Simulation summary

Calculations on the SrN6(010) surface (Fddd, no. 70) (5.7 Å thick) with TPSS (remark: doubtful: it includes the strain energy of another functional's geometry) yield a specific surface energy of 0.2 J m-2.
With r²SCAN+rVV10, we obtain for the zinc metatitanate(110) surface (Cmc21, no. 36) (11.8 Å thick) a CBM depth below vacuum of 4.3 eV.
With HISS, we obtain for Fe replacing Co (Fe_Co) in PtCoBa2O6 (Fm-3m, no. 225) (1 out of 4) (remark: not the ground state) a total spin magnetic moment of the cell of 21 μB and a largest atomic spin magnetic moment of 4.196 μB.
With r²SCAN+rVV10, we obtain for the NiInO3(11-20) surface (R3c, no. 161) (7.8 Å thick) a valence band maximum below the vacuum level of 6.4 eV.
Calculations on S substituting for P (site 2 of 2) in In3Al4P2As5 (P1) (1 in 4) with DFT-HSE06 yield a theoretical widest DOS gap near the Fermi level E_F of 1.663 eV and a theoretical ε(lowest unoccupied) − ε(highest occupied) of 0.000 eV.
Calculations on the (0001) surface of hcp Ba (P63/mmc) (14.2 Å film) with MS-PBEl yield a N(E) within ~0.2 eV of E_F of 1.923 states/eV per atom.
With r²SCAN+D3(BJ)+SOC, we obtain for the Ag6YMg5(001) surface (P2/m, no. 10) (7.1 Å thick) a workfunction of 4.0 eV.
Calculations on In replacing Ge (In_Ge) (site 8 of 9) in ordered Ge0.5625Si0.4375 (Cm, no. 8) (1 out of 18) with DFT-PBEsol (remark: doubtful: it relaxed to a cell whose proportions differ from the given one's by over 8%) yield a substitution energy of 0.9 eV.